DFT results

crystal & space group & functional & ΔHf [eV per atom] \\
\hline
MnPd3Al2 & P4/mmm & DFT-r2SCAN & -0.78 \\
CoIrBi6 & C2/m & r2SCAN+rVV10 & 0.04 \\
FeRuP2 & P21/m & DFT-r2SCAN & -0.52 \\
AgIn6Ga2 & C2/m & DFT-r2SCAN & 0.05 \\
Mn3CrSe6 & R3 & DFT-r2SCAN & -0.76 \\
C14H12CoN4 & C2/c & r2SCAN+rVV10 & 0.02 \\
SrAg2Au3 & Cmcm & DFT-r2SCAN & -0.36 \\
Sc3TiP4 & Cmmm & DFT-r2SCAN & -1.57 \\
FrNbOBr4 & C2 & r2SCAN+rVV10 & -1.71 \\
Mg5Ag6Ge & Immm & DFT-r2SCAN & -0.13 \\
La2MgCo9 & R3m & DFT-r2SCAN & 0.06 \\
NiV2(NH3)2O6 & Pnma & r2SCAN+U & -1.32 \\
Li4Cr3Ti3Sn2O16 & Cm & r2SCAN+U & -2.58 \\
NbPt8 & I4/mmm & DFT-r2SCAN & -0.41 \\
C5H3Br2Cl2HgN & P21/c & r2SCAN+rVV10 & -0.16 \\
C18H5F5 & P-1 & r2SCAN+rVV10 & -0.08 \\
Sr2Pd4Sn3Ge & P-4m2 & DFT-r2SCAN & -0.71 \\
SrCuSb & I41md & r2SCAN+rVV10 & -0.77 \\
Na2AgCaF6 & P1 & DFT-r2SCAN & -2.80 \\
Li4TlInBi2 & P4/mmm & DFT-r2SCAN & -0.41 \\
Na4Sc3VSe8 & R-3m & DFT-r2SCAN & -1.66 \\
Sc5NbN6 & C2/m & DFT-r2SCAN & -2.05 \\
Cs4Ho3ErSe8 & R-3m & r2SCAN+rVV10 & -2.04 \\
Tl4V3F10 & I4/mmm & r2SCAN+U & -2.52 \\
SmRuSi & P4/nmm & DFT-r2SCAN & -0.86 \\
CaMo13P9 & P-6m2 & DFT-r2SCAN & -0.59 \\
Ca4AuBi & P21/m & DFT-r2SCAN & -0.70 \\
CeVI6 & P-31m & r2SCAN+U+rVV10 & -1.07 \\
FePd3Pt2 & Cmmm & DFT-r2SCAN & -0.19 \\
Fe2Pd5 & C2/c & DFT-r2SCAN & -0.13 \\
CuHfF6 & I4/mmm & r2SCAN+U & -3.22 \\
YGa6Al5 & Cmmm & DFT-r2SCAN & -0.06 \\